First-principles data

Within r²SCAN+SOC, triclinic C38H32F2N2Si2 in P-1 is found to have a spin-orbit-induced spin splitting in the valence band of 0.00 meV, a valence-band spin-splitting coefficient α of 0.00 eV Å, a spin splitting ΔCB of 0.00 meV and a conduction band spin splitting parameter αc of 0.00 eV Å.

Within r²SCAN+SOC, tetragonal TlAcOBr2 in P4/nmm is found to have a spin-orbit-induced spin splitting in the valence band of 0.00 meV, a valence-band spin-splitting coefficient α of 0.00 eV Å, a spin splitting ΔCB of 0.00 meV and a conduction band spin splitting parameter αc of 0.00 eV Å.